First-principles data

At the RPBE on rescaled rev-vdW-DF2 geometries level, the ScSi(010) slab with one As atom substituted at the Si site 5.4 Å below its Sc-terminated surface (axes c < a < b) (remark: the same calculation in rev-vdW-DF2 missed its lab check on pure metals) shows a formation energy of substitutional As at the Si site relative to AsH3(g) − 3/2 H2(g) and Si(s) of -0.56 eV.

According to r2SCAN+rVV10 on rescaled rev-vdW-DF2 geometries, As in place of one Al atom 4.0 Å below the Al-terminated Al3Ti(110) surface (remark: the same calculation in rev-vdW-DF2 missed its lab check on pure metals) has a formation energy of substitutional As at the Al site relative to AsH3(g) − 3/2 H2(g) and Al(s) of -1.02 eV.